First-principles data

DFT (PBEsol) gives Sn4RuIr3La2Ca2 (Fmm2) a V/N of 23.5 A^3/atom.
r2SCAN+D3(BJ)-ATM gives WLuCa2O6 (C2/m) an E_form of -3.11 eV/atom.
DFT (r2SCAN) gives Ca3BaTe4 (Cmmm) (remark: doubtful) an electron effective mass of 0.38 m0.
DFT-LDA predicts that SrSb2SnO6 (R3) has an electron effective mass of 0.88 m0.